First-principles data

crystal, space group, system, theory, remark, result
Ag2Cu2Sn, I4mm, -, PBEsol, doubtful: it relaxed to a cell whose proportions differ from the given one's by over 8%, average volume per atom 16.0 Å³ per atom
monoclinic LaCuGa, #12, -, r2SCAN, -, intrinsic resistivity at 300 K 67.4 μΩ-cm
trigonal ScGa4AlN6, #156, -, LC-ωPBE, -, theoretical VBM–CBM gap 8.88 eV
rhombohedral Ba3Ca3Bi2SbH3, #155, -, HSE06, -, density 5.093 g/cm^3; mean distance to the closest neighbouring atom 2.734 Å; unit cell dimension a 9.070 Å; cell parameter along the c axis 14.76 Å; average bond length from Bi to its 3 closest atoms 3.035 Å; average bond length from Sb to its 3 closest atoms 2.999 Å
cubic As3BN4, #215, on the lattice of In3BN4, r2SCAN, -, theoretical VBM–CBM gap 0.00 eV
rhombohedral Mg2CdSn2Te5, #160, -, PBEsol, -, electron band mass 0.54 m_e
KRbZnSe2, Ima2, -, LDA, -, ΔE_mix vs. Ibam K2ZnSe2 and Ibam Rb2ZnSe2 4.698 meV/atom
cubic K3TeO4Cl, #215, -, MACE-MPA-0 (machine-learned potential), -, lowest zone-centre optic mode frequency (negative when imaginary) 75.10 1/cm
rhombohedral BaPbF6, #166, -, r2SCAN, without LO-TO splitting, highest-frequency Γ mode without LO–TO splitting 531 1/cm
VWAuPt, Pmmm, -, PET-OMat-S (machine-learned potential), -, ΔH_f -0.01 eV atom⁻¹
rhombohedral Ga3BP4, #160, -, GFN1-xTB (tight binding), -, compression modulus 83 GPa
In6AsSb5, Pmm2, -, rMS-RPBEl, -, ΔH_f -0.12 eV atom⁻¹
Al2ZrO5, Cmcm, -0.5% biaxial strain in the (001) plane, r2SCAN, -, average volume per atom 11.1 Å³ per atom
tetragonal Sc2CuAuC, #123, at 4 GPa, PET-OMat-S (machine-learned potential), -, average volume per atom 15.4 Å³ per atom
YWN3, Pm, "+2.4% biaxial strain in the (001) plane, other dimensions held", B1WC, -, theoretical VBM–CBM gap 2.15 eV
rhombohedral RbMgAs3O6, #146, -, LDA, -, average volume per atom 17.4 Å³ per atom
rhombohedral Mg2Zn2S3Te, #160, -0.75% biaxial strain in the (0001) plane, PBEsol, -, lowest zone-centre optic mode frequency (negative when imaginary) 26.93 1/cm
CaZn4S5, I-4m2, on the lattice of CaZn4Se5, SCAN, -, theoretical E_g^dir 2.041 eV
orthorhombic YScGe2, #38, -, r2SCAN+SOC, -, density of states within about 0.2 eV of the Fermi energy 0.475 states/eV per atom; mean Fermi speed 4.764 10⁵ m/s
In4NAs3, Pmm2, -, HSE06, -, ΔH_f -0.13 eV atom⁻¹
tetragonal Y4Rh3Pd, #123, -, r2SCAN, -, intrinsic resistivity at 300 K 9.1 μΩ-cm
trigonal ZrV2S4Se2, #164, -0.75% biaxial strain in the (0001) plane, HSE06, -, net magnetization 0.22 Bohr magnetons per atom
Ti2MoNi, Fm-3m, -, RPA@r2SCAN, -, ΔH_f -0.24 eV atom⁻¹
trigonal Ba2TeH2, #164, at 8 GPa, BLYP, -, lowest zone-centre optic mode frequency (negative when imaginary) 79.40 1/cm; average high-frequency dielectric constant 5.220; directionally averaged long-wavelength refractive index 2.285